Computed values

HSE06 gives the Si$_{\mathrm{P}}$ defect in MgP$_2$ (P4$_3$2$_1$2, #96) (8b site (0.2, 0.72, 0.44)) a (0/+1) charge transition level above the VBM of 0.38 eV, a (0/+1) charge transition level below the CBM of 1.77 eV, a (−1/0) charge transition level above the VBM of 1.16 eV and a (−1/0) charge transition level below the CBM of 1.00 eV.
r2SCAN+rVV10 with HSE06 band edges gives P on Se's site in BiIn2Se4 (P4/nnc) (remark: further charges may be stable) a (−1/+1) charge transition level above the VBM of 0.57 eV and a (−1/+1) charge transition level below the CBM of 1.72 eV.
r2SCAN with HSE06 band edges gives the Li$_{\mathrm{Zn}}$ defect in Zn$_2$VN$_3$ (Cmc2$_1$, #36) a (−1/0) charge transition level above the VBM of 0.06 eV and a (−1/0) charge transition level below the CBM of 2.29 eV.
r2SCAN with HSE06 band edges predicts that the Vac$_{\mathrm{Te}}$ defect in zinc-blende beryllium telluride (remark: further charges may be stable) has a (+1/+2) charge transition level above the VBM of 1.12 eV, a (+1/+2) charge transition level below the CBM of 1.58 eV, a (0/+1) charge transition level above the VBM of 1.42 eV, a (0/+1) charge transition level below the CBM of 1.27 eV, a (−2/0) charge transition level above the VBM of 2.09 eV and a (−2/0) charge transition level below the CBM of 0.60 eV.
HSE06 predicts that As on In's site in InAlAs2 (R3m) has a (+1/+2) charge transition level above the VBM of 0.39 eV, a (+1/+2) charge transition level below the CBM of 0.99 eV, a (0/+1) charge transition level above the VBM of 0.75 eV and a (0/+1) charge transition level below the CBM of 0.63 eV.
HSE06 predicts that the Ni$_{\mathrm{Zn}}$ defect in ordered Cd$_{0.5}$Zn$_{0.5}$S (Pna2$_1$, #33) has a (0/+1) charge transition level above the VBM of 0.02 eV, a (0/+1) charge transition level below the CBM of 2.67 eV, a (−1/0) charge transition level above the VBM of 2.37 eV and a (−1/0) charge transition level below the CBM of 0.32 eV.
HSE06 predicts that the N$_{\mathrm{Te}}$ defect in BaCuScTe$_2$Se (Cmcm, #63) has a (−1/0) charge transition level above the VBM of 0.01 eV and a (−1/0) charge transition level below the CBM of 1.00 eV.
r2SCAN with HSE06 band edges predicts that the Al$_{\mathrm{Zn}}$ defect in ZnWO$_3$F$_2$ (Cmcm, #63) (remark: further charges may be stable) has a (0/+1) charge transition level above the VBM of 4.48 eV and a (0/+1) charge transition level below the CBM of 0.56 eV.
PBE0 predicts that the Zr$_{\mathrm{Hf}}$–F$_{\mathrm{i}}$ pair in m-hafnia (remark: the host may rearrange around Zr_Hf–F_i(0); Zr_Hf–F_i can rearrange into a lower defect) has a (−1/0) charge transition level above the VBM of 1.65 eV.
DD-RSH-CAM predicts that the Vac$_{\mathrm{Te}}$ defect in sulvanite-type Cu$_3$NbTe$_4$ has a (0/+1) charge transition level above the VBM of 0.55 eV, a (0/+1) charge transition level below the CBM of 1.07 eV, a (−1/0) charge transition level above the VBM of 1.51 eV and a (−1/0) charge transition level below the CBM of 0.12 eV.
HSE06 predicts that the Zn$_{\mathrm{Al}}$–Vac$_{\mathrm{O}}$ pair in alpha-aluminum oxide (R$\bar{3}$c, #167) has a (+1/+2) charge transition level above the VBM of 0.24 eV, a (+1/+2) charge transition level below the CBM of 7.87 eV, a (0/+1) charge transition level above the VBM of 3.80 eV, a (0/+1) charge transition level below the CBM of 4.31 eV, a (−1/0) charge transition level above the VBM of 3.97 eV and a (−1/0) charge transition level below the CBM of 4.13 eV.
r2SCAN+rVV10 with HSE06 band edges predicts that Ni on Ga's site in InGa2Sb3 (Cc) (site 4a at 0.0 0.42 -0.0) has a (−1/0) charge transition level above the VBM of 0.11 eV and a (−1/0) charge transition level below the CBM of 0.53 eV.